Calculated properties

At the r2SCAN+D4, averaged at 300 K level, BiCdO2I (Cmcm, No. 63) shows a ⟨m_h*⟩ of 0.96 m0.